{"compound": "tetragonal Ag8As (100) surface", "space_group": "I4/mmm", "system": "17.3 Å film", "method": "r2SCAN+SOC", "density of states within about 0.2 eV of the Fermi level [states/eV per atom]": 0.313}
{"compound": "tetragonal CuPd9Zr2", "space_group": "P4/mmm", "method": "r2SCAN", "density of states within about 0.4 eV of the Fermi level [states/eV per atom]": 0.588}
{"compound": "monoclinic Sn6Se2S3", "space_group": "C2", "method": "r2SCAN", "remark": "doubtful: the cell and its end members may not have kept one structure", "energy of mixing from Sn6S5 and Sn6Se5 in the C2/m structure [meV/atom]": 6.389}
{"compound": "tetragonal Ni4Co4Mn", "space_group": "I4/mmm", "method": "PBEsol", "volume [Å³/atom]": 10.6}
{"compound": "B3P2Sb", "space_group": "P3m1", "system": "neutral P vacancy (site 4 of 4), 48-atom cell, from the pure elements", "method": "MACE-MPA-0 (machine-learned potential)", "remark": "doubtful: the cell, or its vacuum, may be too small for this result", "formation energy [eV]": 3.13}
{"compound": "monoclinic Sn5BaTe6 (010) surface", "space_group": "C2/m", "system": "6.8 Å film", "method": "r2SCAN+SOC", "remark": "doubtful: it includes the strain energy of another functional's geometry", "surface energy [J/m2]": 0.50}
{"compound": "chromium monophosphide", "system": "(100) slab, about 9 Å thick, with Mn for the outermost Cr", "method": "PBEsol", "magnetic moment [μB/atom]": 0.54}
{"compound": "Na2UO4", "space_group": "Pbam", "system": "(100) surface, 14.2 Å film", "method": "r2SCAN+D3(BJ)+SOC", "remark": "doubtful: it includes the strain energy of another functional's geometry", "surface energy [J/m2]": 0.75}
{"compound": "Ta4W3", "space_group": "Cm", "method": "r2SCAN", "formation energy [eV/atom]": -0.08}
{"compound": "orthorhombic Zn3Sr2 (110) surface", "space_group": "Cmce", "system": "9.9 Å film", "method": "LDA", "remark": "doubtful: it includes the strain energy of another functional's geometry", "surface energy [J/m2]": 0.69}
{"compound": "orthorhombic GdSI", "space_group": "Pmmn", "system": "2D form, 1 layer", "method": "HSEsol", "calculated band gap [eV]": 3.42}
{"compound": "ZrSeHI", "space_group": "R3m", "system": "sheet, 2 layers", "method": "LDA (VWN)", "calculated band gap [eV]": 0.26}
{"compound": "chalcopyrite zinc silicon phosphide", "system": "Sb dopant on a Si site (SbSi), 1 in 8", "method": "PBEsol", "substitution energy [eV]": 2.17}
{"compound": "hexagonal In2Ag3La (10-10) surface", "space_group": "P63/mmc", "system": "4.1 Å film", "method": "r2SCAN", "density of states within about 0.2 eV of the Fermi level [states/eV per atom]": 0.732}
{"compound": "hexagonal Mo7TiN8", "space_group": "P-6m2", "method": "r2SCAN+rVV10", "density of states within about 0.4 eV of the Fermi level [states/eV per atom]": 0.394}
{"compound": "U2RhC2", "space_group": "I4/mmm", "system": "Si substituting for C, 1 in 10", "method": "PBEsol", "density of states within about 0.4 eV of the Fermi level [states/eV per atom]": 1.680, "spin polarisation near the Fermi level [%]": 38.19, "net spin moment of the cell [μB]": 7.996, "largest spin moment on one atom [μB]": 1.168}
{"compound": "Ca4Mg", "space_group": "I4/m", "system": "neutral Mg-on-Ca antisite, 25-atom cell, Ca-rich", "method": "PET-OMat-S (machine-learned potential)", "formation energy [eV]": 0.08}
{"compound": "monoclinic Ga3AlIn3P2As5", "space_group": "Cm", "method": "PBEsol", "calculated band gap [eV]": 0.43}
{"compound": "rhombohedral Pb3Mg2S4Se (11-20) surface", "space_group": "R-3m", "system": "4.0 Å film", "method": "HSE06", "mean distance to the nearest neighbour [Å]": 2.555, "distance between the film's outermost nuclei [Å]": 2.041, "shortest distance between two atoms [Å]": 2.461}
{"compound": "tetragonal AlMoTi2", "space_group": "P4/mmm", "system": "neutral antisite Al on the Ti sublattice (AlTi), 32-atom cell", "method": "r2SCAN", "mean outward shift of the defect site's first shell of neighbours [Å]": -0.003, "largest shift of a host atom [Å]": 0.038}
{"compound": "barium vanadium sulfide", "system": "(110) slab, about 11 Å thick", "method": "PBEsol", "magnetic moment [μB/atom]": 0.09}
{"compound": "tetragonal PbTiO3", "space_group": "P4mm", "method": "PBEsol", "bulk modulus [GPa]": 81, "lab value": "bulk modulus 85.7 GPa (tetragonal perovskite, X-ray diffraction)"}
{"compound": "tetragonal NiIrMo2Ge2 (001) surface", "space_group": "P-4m2", "system": "18.9 Å film", "method": "BLYP", "calculated band gap [eV]": 0.00}
{"compound": "hexagonal BaSi4O9", "space_group": "P-6c2", "system": "B dopant on a Si site (BSi) (6-fold site), 1 in 8", "method": "GAM", "net spin moment of the cell [μB]": 0.999, "largest spin moment on one atom [μB]": 0.550}
{"compound": "orthorhombic Sn2Ta (010) surface", "space_group": "Fddd", "system": "9.8 Å film", "method": "r2SCAN", "surface energy [J/m2]": 1.27}
{"compound": "cubic InCu4Mg", "space_group": "F-43m", "system": "Au dopant on a Cu site (AuCu), 1 in 16", "method": "TM", "density of states within about 0.4 eV of the Fermi level [states/eV per atom]": 0.399}
{"compound": "rhombohedral MgCaNa2Br6", "space_group": "R3", "method": "evGW0@r2SCAN", "calculated band gap [eV]": 7.11}
{"compound": "rhombohedral InSb2Te4", "space_group": "R-3m", "system": "2D form, 2 layers", "method": "LDA", "density of states within about 0.2 eV of the Fermi level [states/eV per atom]": 0.427}
{"compound": "tetragonal Sc2GeO5", "space_group": "I41/amd", "method": "r2SCAN", "electron effective mass [m_e]": 0.66}
{"compound": "orthorhombic PdV3Nb5", "space_group": "Imm2", "method": "MACE-MPA-0 (machine-learned potential)", "bulk modulus [GPa]": 178}
{"compound": "rhombohedral AlGa2La4 (10-11) surface", "space_group": "R-3m", "system": "8.8 Å film", "method": "PBEsol", "surface energy [J/m2]": 0.94}
{"compound": "monoclinic ordered Sn0.5Ge0.5Se", "space_group": "P21/c", "system": "2D form, 1 layer", "method": "r2SCAN+rVV10", "electron affinity [eV]": 3.30}